Simulation summary

compound, symmetry, system, theory, calculated band gap [eV], experiment
In2B2Sb3As, P3m1, -, OFR2, 0.00, -
ZrSiC2, P3m1, "+1.5% biaxial strain in the (0001) plane, other dimensions held", rVV10, 0.51, -
PtS2, P63mc, -, r2SCAN+rVV10, 1.07, PtS2 (P-3m1): band gap = 0.95 eV (layer-type structure)
GaAlCo2Ta8, P422, "-3% biaxial strain in the (001) plane, other dimensions held", r2SCAN meta-GGA, 0.00, -